Task: estimate the DFT-PBEsol result for KZr3O6 in Cm.
Answer: ΔE_f -3.04 eV/atom